Simulation summary

a-As$_{2}$Se$_{3}$, one Ar atom, most stable site in a single supercell, center 2.85 Å from the nearest unperturbed host atom, shortest guest–host distance d(Ar–As) = 3.40 Å, static by r2SCAN+rVV10 (remark: a learned potential made the glass) => highest harmonic frequency from the guest-only partial Hessian 110 cm^-1, 2nd highest harmonic vibrational wavenumber of the guest in the rigid glass 70 cm^-1, 3rd largest harmonic wavenumber of the guest species with the host immobilized 50 cm^-1